{"compound": "Cu4In4Se5S3", "space_group": "Imm2", "method": "HSE06", "remark": "doubtful: it includes the strain energy of another functional's geometry", "formation energy referenced to the P-4m2 phases of CuInS2 and CuInSe2 [meV/atom]": 6.604}